Computed values

compound; space group; system; functional; remark; formation energy [eV per atom]
Ni2CuSn; Amm2; -; vdW-DF-cx; doubtful: it includes the strain energy of another functional's geometry; -0.09
Ir4AgGa3; P4/mmm; -; SCAN+rVV10; doubtful: it includes the strain energy of another functional's geometry; -0.12
C2H4N2Te2; P21/c; -; r2SCAN+D3(BJ); -; 0.25
Ni5Cu2Al7; Cmmm; -; BEEF-vdW; doubtful: it includes the strain energy of another functional's geometry; -0.53
MgPt5Pd2; I4/mmm; -; LDA+SOC; -; -0.31
IrPd3; Pm-3m; -; RPA@r2SCAN; -; 0.14
Sc3Y4BN8; P3m1; -; PET-OMAD-S (machine-learned potential); -; -1.43
PbH3Br; Cmc21; -; rVV10; -; 0.13
Cd2FeHgTe4; Pmm2; -; N12; doubtful: it includes the strain energy of another functional's geometry; -0.10
NaLuRhSb; P-43m; -; SCAN; doubtful: it includes the strain energy of another functional's geometry; -0.52
KAg2AuS2; C2/c; -; LDA; doubtful: it includes the strain energy of another functional's geometry; -0.37
RePd5Pb; P4/mmm; -; r²SCAN; -; 0.07
BaAu2Si; P63/mmc; -; PET-OMAD-S (machine-learned potential); -; -0.46
CuSiF6; P-31c; -; SevenNet-0 (machine-learned potential); -; -2.45
LiTaPtZn; F-43m; -; PET-OMat-S (machine-learned potential); -; -0.45
C3H5ClN2S; P21/c; -; r2SCAN+rVV10; -; -0.17
TaNi6Ga; P4/mmm; -; LAK; doubtful: it includes the strain energy of another functional's geometry; -0.23
TaSn2PtSe8; P3m1; -; PET-OMAD-S (machine-learned potential); doubtful: it includes the strain energy of another functional's geometry; -0.44
Hf3Se4Te2; C2/m; -; LDA; doubtful: it includes the strain energy of another functional's geometry; -1.14
MgCd2HgS4; P3m1; -; r²SCAN; -; -0.85
In2TeSe; P-6m2; -; MACE-MPA-0+D3(BJ) (machine-learned potential); -; -0.38
Co2AgCu; I-4m2; -; SevenNet-l3i5 (machine-learned potential); -; 0.15
ZnAuAg3; Cm; Cm order with 56% unlike pairs; GGA-PBEsol; -; -0.06
CrPt2Zn; P4/mmm; -; BEEF-vdW; -; -0.40
YScTe4; C2/m; -; PET-OMAD-S (machine-learned potential); -; -1.12
ordered In0.5Ga0.25Al0.25As; I-42m; -; r2SCAN+SOC; doubtful: it includes the strain energy of another functional's geometry; -0.45
TiW2S8; P-3m1; -; r2SCAN+D3(BJ); -; -0.57
CaYSeS; P4mm; -; HSE06; -; -2.14
Ir2CoNiAl4; P4mm; -; GGA-PBEsol; -; -0.78
Cs2Au2SeS5; C2; -; r²SCAN; -; -0.60
AgLiMnAsTe4; I-4; -; PET-OMat-S (machine-learned potential); -; -0.20
CdSn3Te4; R-3m; -; N12; doubtful: it includes the strain energy of another functional's geometry; -0.24